{"formula": "TiPtGe", "sg": "P6̄m2, no. 187", "xc": "r2SCAN", "formation energy per atom [eV atom⁻¹]": -0.8}
{"formula": "Ta2MoN3", "sg": "R32", "xc": "LDA", "remark": "doubtful: it includes the strain energy of another functional's geometry", "formation energy per atom [eV atom⁻¹]": -1.3}
{"formula": "ordered CuAl₀.₅Ga₀.₅SeTe", "sg": "C2, no. 5", "xc": "LDA", "formation energy per atom [eV atom⁻¹]": -0.4}
{"formula": "LiHfRhPb", "sg": "F4̄3m, no. 216", "xc": "vdW-DF3-opt1", "formation energy per atom [eV atom⁻¹]": -0.5}